Within DFT-PBEsol, ZrSn3S8 (R-3m) (+1.5% biaxial strain in the (0001) plane) is found to have a strain component in the direction normal to (0001) of -0.706 %. Sn2S3Se (P3m1) (-0.5% biaxial strain in the (0001) plane) was studied in PBE+D3(BJ), where its strain component in the direction normal to (0001) equals 0.387 %.